orthorhombic SrAu₂Al in No. 62 was studied in DFT-r2SCAN, where its Fermi-level DOS including spin-orbit effects equals 0.27 per eV per atom.
Within DFT-r2SCAN, hexagonal Ca₅Pt₃ in No. 193 is found to have a Fermi-level DOS including spin-orbit effects of 0.29 per eV per atom and a cohesive energy including spin-orbit coupling of 4.04 eV atom⁻¹.
Ba2Pt3AuSb4 in P-4m2 was studied in r2SCAN+rVV10, where its Fermi-level DOS including spin-orbit effects equals 0.48 per eV per atom.
tetragonal FeNi₂Au in No. 139 was studied in DFT-r2SCAN, where its Fermi-level DOS including spin-orbit effects equals 0.53 per eV per atom.
LaAuZn in P-6m2 was studied in DFT-r2SCAN, where its Fermi-level DOS including spin-orbit effects equals 0.73 per eV per atom.
Within DFT-r2SCAN, tetragonal YIrGe in No. 129 is found to have a Fermi-level DOS including spin-orbit effects of 0.38 per eV per atom.
Within r2SCAN+rVV10, PdCrTe6 in P-1 is found to have a Fermi-level DOS including spin-orbit effects of 0.41 per eV per atom.
Within DFT-r2SCAN, monoclinic SrPt₂Sn₂ in No. 12 is found to have a Fermi-level DOS including spin-orbit effects of 0.33 per eV per atom.
Within DFT-r2SCAN, hexagonal Zr₄BiSbAs₂ in No. 187 is found to have a Fermi-level DOS including spin-orbit effects of 0.27 per eV per atom.
Within DFT-r2SCAN, HoPt2In in P63/mmc is found to have a Fermi-level DOS including spin-orbit effects of 0.54 per eV per atom.
tetragonal Sc₂WRh₅B₂ in No. 127 was studied in DFT-r2SCAN, where its Fermi-level DOS including spin-orbit effects equals 0.60 per eV per atom and its cohesive energy including spin-orbit coupling equals 6.10 eV atom⁻¹.
hexagonal Sc₄AuC₂P in No. 187 was studied in DFT-r2SCAN, where its Fermi-level DOS including spin-orbit effects equals 0.24 per eV per atom.
orthorhombic CaPdPtGa₅ in No. 44 was studied in DFT-r2SCAN, where its Fermi-level DOS including spin-orbit effects equals 0.26 per eV per atom.
BaAlSn3 in I4mm was studied in DFT-r2SCAN, where its Fermi-level DOS including spin-orbit effects equals 0.35 per eV per atom.
Within DFT-r2SCAN, PdAuIn2 in P-3m1 is found to have a Fermi-level DOS including spin-orbit effects of 0.40 per eV per atom.
Hf2AuAl2 in C2/m was studied in DFT-r2SCAN, where its Fermi-level DOS including spin-orbit effects equals 0.37 per eV per atom.